Calculated properties

| Formula | Space group | System | Theory | Remark | Result | measured |
|---|---|---|---|---|---|---|
| Sc2SeTe2 | P-6m2 | -1% biaxial strain in the (0001) plane | DFT (PBE) | - | strain component in the direction normal to (0001) 0.187 % | - |
| ordered In₀.₂₅Ga₀.₂₅Al₀.₅N | No. 115 | - | r2SCAN meta-GGA | - | Debye temperature from elastic constants 638.2 K | - |
| Ga5Sb4As | I-4m2 | - | PET-MAD-S 1.6 (machine-learned potential) | - | volume 27.6 Å³ per atom | - |
| TaWMo2Si8 | Cmm2 | - | DFT (PBEsol) | - | longest Si bond length in the first coordination shell 2.652 Å | - |
| B2 FeCo | No. 221 | - | DFT (PBE) | - | net spin moment 2.27 μB/atom | saturation moment per atom = 2.4 μB (nearly complete atomic order) |
| CuAu-ordered Ga2PAs | P-4m2 | - | DFT (PBE) | - | GH 45.92 GPa; Hill Young's modulus EH 112.6 GPa; stiffness matrix element C11 138.1 GPa; stiffness matrix element C12 21.26 GPa; stiffness matrix element C13 46.85 GPa | - |
| FeCoNa₂O₄ | No. 164 | - | DFT (PBEsol) | - | largest atomic spin magnetic moment 4.014 μ_B | - |
| VMnAsP | No. 156 | - | optB86b-vdW | - | net spin moment 0.40 μB/atom | - |
| Co₃RuGeSi₃ | No. 146 | under biaxial strain of -1.5% in the (0001) plane | PET-OMat-S (machine-learned potential) | - | elastic strain energy 5.951 meV per atom; average in-plane normal stress (+ tensile, − compressive) -5.444 GPa | - |
| Ni2In-type Co₂Ge | - | pressurized to 20 GPa | r2SCAN meta-GGA | - | average DOS within approximately ±0.2 eV of the Fermi level 0.812 states/eV per atom | - |
| TeMoO₆ | No. 85 | with the lattice vectors of WMoO₆ | DFT (PBE) | - | average distance from each atom to its closest neighbor 1.845 Å; mean distance between the tellurium site and the 5 closest atoms 1.900 Å | - |
| magnesioferrite (Fe₂MgO₄) | - | - | AM05 | not the ground state | average DOS within approximately ±0.4 eV of the Fermi level 0.647 states/eV per atom; DOS spin polarization near EF -1.80 %; largest atomic spin magnetic moment 3.876 μ_B | ordered moment = 3.89 μB (spinel, for Fe, Fe3+ on tetrahedral A site, 14 mol% Mg on A sites, neutron diffraction) |
| NbSi₂C₃ | No. 156 | -3.6% biaxial (112̄0) strain at constant perpendicular cell length | r2SCAN meta-GGA | - | average distance from each atom to its closest neighbor 1.877 Å; shortest C nearest-neighbour distance 1.833 Å; longest C bond length in the first coordination shell 2.099 Å | - |
| NbGe2 | I4/mmm | - | DFT (PBEsol) | doubtful: it includes the strain energy of another functional's geometry | formation energy from the elements -0.38 eV/atom | NbGe2 (P6222): formation enthalpy = -20.8 kcal/mol, or -0.301 eV/atom (298 K) |
| Cs₆OBr₄ | No. 167 | under biaxial strain of -1.5% in the (101̄0) plane | DFT (PBEsol) | - | c 16.96 Å; theoretical density 4.187 g/cc; average distance from each atom to its closest neighbor 3.109 Å; shortest Cs nearest-neighbour distance 2.833 Å; longest Cs bond length in the first coordination shell 2.855 Å; strain component in the direction normal to (101̄0) 1.216 % | - |
| NbMnLiO₄ | No. 95 | - | revPBE | - | largest atomic spin magnetic moment 4.056 μ_B | - |